DFT results

| Crystal | Space group | Case | Functional | Cell volume per atom [A^3/atom] |
|---|---|---|---|---|
| tetragonal Fe1 N1 Sm1 Ti2 | P4/mmm | external pressure of 3 GPa | DFT-PBEsol | 15.1 |
| SnSi7C2 | Imm2 | - | rMS-RPBEl | 15.4 |